Computed values

| crystal | symmetry | case | method | remark | result |
|---|---|---|---|---|---|
| MgF2(110) | - | top Mg atom (originally bonded to 5 F) carrying 2 Me2amd (the surface has 2 F fewer; Me2amd = N,N'-dimethylacetamidinate), 1.58 nm² cell | r²SCAN+rVV10 | a state may be metastable; crowded by its periodic images | Bader atomic charge of Mg 1.78 e; net Bader charge of all ligands -1.68 e; outward shift of the Mg atom 0.50 Å; shortest bond length between the Mg atom and the surface 1.99 Å; number of bonds still linking the Mg atom to the surface 5 |
| ordered Ga₀.₈₇₅Al₀.₁₂₅As | F4̄3m, cubic | magnesium atom occupying an aluminum lattice site (Mg_Al), ordered alloy | r2SCAN | - | net atomic charge of Mg from Bader analysis, defect charge state -1 1.59 e |